Calculated properties

When a free-standing (011) film of 8 cation layers cut from monoclinic (P21/c) HfO2 (with 1 × (3 O replaced by 2 N) on each face per 37 Å² cell) is calculated with one-shot HSE06 on r2SCAN+rVV10 orbitals and geometries (remark: not checked against measurements), the surface energy (mean of both faces, relative to the crystal and free NH3 and H2O at 0 K) is 3.6 J m⁻², the ΔE vs. bulk m-phase (P21/c) and free NH3 and H2O at 0 K is 1049.5 meV per cation, the E_sub per 2 N replacing 3 O (bare film reference, NH3 source, H2O by-product, negative if favorable) is 4.640 eV and the IE shift vs. bare film (from bulk Ev, avg. of both faces) is -0.41 eV. We ran r2SCAN on r2SCAN+rVV10 geometries on a substrate-free ZrO2 film with a thickness of 12 cation layers, cut parallel to the (101) plane of the polar Pca21 crystal (polar axis [001], adsorbed species: OH⁻ (positive face) and H⁺ (negative face), 1 each per 37 Å²) (remark: not checked against measurements) and found that its surface energy (mean of both faces, relative to the crystal and free H2O at 0 K) is 1.2 J m⁻², its formation energy relative to monoclinic P21/c bulk and gas-phase H2O at 0 K is 281.8 meV per cation and its parent-crystal ΔE vs. bulk monoclinic (P21/c) is 50.0 meV per cation. When an antipolar Pbca Hf0.5Zr0.5O2 (100) slab in vacuum (6 cation layers) (indices based on a 10.0 × 5.2 × 5.1 Å unit cell, layered Hf/Zr ordering, 2 adsorbed H2O per face, 27 Å² surface cell) is calculated with PBEsol on r2SCAN+rVV10 geometries (remark: the same calculation in r2SCAN+rVV10 missed its lab check), the surface energy (mean of both faces, relative to the crystal and free H2O at 0 K) is -0.2 J m⁻² and the reaction energy per H2O taken up by the bare film (negative if exothermic) is -1.640 eV.